Computed values

InAuPdSn (P3m1) | MACE-MPA-0 (machine-learned potential) | C44: 31.47 GPa | Poisson's ratio (Voigt–Reuss–Hill average): 0.388 | aggregate compressional wave velocity VP: 3.190 km/s | aggregate shear-wave velocity VS: 1.364 km/s | Debye characteristic temperature from elastic data: 163.8 K
BiSbSe2Te (R3m, No. 160) | PET-OMAD-S+D3(BJ) (machine-learned potential) | C44: 40.56 GPa | Poisson's ratio (Voigt–Reuss–Hill average): 0.289
Al2NP (P3m1) | PET-OMat-S (machine-learned potential) | C44: 52.54 GPa | Poisson's ratio (Voigt–Reuss–Hill average): 0.281 | empirical-model Hv: 8.803 GPa | aggregate compressional wave velocity VP: 8.432 km/s | aggregate shear-wave velocity VS: 4.652 km/s | Debye characteristic temperature from elastic data: 622.4 K
InGa3TeSe3 (P3m1, No. 156) | MACE-MPA-0+D3(BJ) (machine-learned potential) | C44: 11.93 GPa
CdZn3S2Se2 (P3m1) | SevenNet-l3i5 (machine-learned potential) | C44: 16.97 GPa | Poisson's ratio (Voigt–Reuss–Hill average): 0.344 | aggregate compressional wave velocity VP: 4.231 km/s | aggregate shear-wave velocity VS: 2.062 km/s | Debye characteristic temperature from elastic data: 241.4 K
Hg5S2Se2Te (R3m) | Stillinger-Weber (force field) | C44: 17.35 GPa
TaIr3 (Pm-3m, No. 221), on the lattice of FeIr3 | r²SCAN+rVV10 | C44: 361.1 GPa | Poisson's ratio (Voigt–Reuss–Hill average): 0.253 | aggregate compressional wave velocity VP: 6.197 km/s | aggregate shear-wave velocity VS: 3.563 km/s | Debye characteristic temperature from elastic data: 492.3 K
V (Im-3m, No. 229) | DFT (r2SCAN) | C44: 17.65 GPa | Poisson's ratio (Voigt–Reuss–Hill average): 0.427 | aggregate compressional wave velocity VP: 6.123 km/s | aggregate shear-wave velocity VS: 2.189 km/s | Debye characteristic temperature from elastic data: 312.6 K [expt.: C44 43 GPa (bcc, single crystal, 300 K, adiabatic), Poisson's ratio 0.36 (293 K), longitudinal speed of sound 6000 m/s (bcc), transverse speed of sound 2774 m/s (293 K), Debye temperature 380 K (calorimetric, low-temperature limit)]